Calculated properties

r2SCAN predicts that SrOsSi2 in Cmcm has a magnetic moment of 0.00 μB/atom.
r2SCAN+U predicts that orthorhombic Cu$_2$O$_3$Sr in Cmmm, no. 65 has a magnetic moment of 0.00 μB/atom.